Calculated properties

Within r2SCAN+U, VPtO4 (space group Pmc2_1) is found to have a shear modulus of 59 GPa and a Young's modulus of 156 GPa. ordered YSe0.2S0.8 (space group I4/m) was studied in r²SCAN, where its shear modulus equals 46 GPa and its Young's modulus equals 120 GPa. Within r²SCAN, Hg3Rb2Se2S2 (space group Pbcn) is found to have a shear modulus of 9 GPa and a Young's modulus of 24 GPa. MoSnO4 (space group Pnna) was studied in r²SCAN, where its shear modulus equals 34 GPa and its Young's modulus equals 87 GPa. TiHf2MgN4 (space group R-3m) was studied in r²SCAN, where its shear modulus equals 162 GPa and its Young's modulus equals 393 GPa. Ga2HgTe2 (space group P-6m2) was studied in r²SCAN, where its shear modulus equals 11 GPa and its Young's modulus equals 27 GPa. PtOsRe8 (space group P2_1/m) was studied in r²SCAN, where its shear modulus equals 207 GPa and its Young's modulus equals 527 GPa. Within r²SCAN, Ni4TiH (space group Cmmm) is found to have a shear modulus of 99 GPa and a Young's modulus of 257 GPa.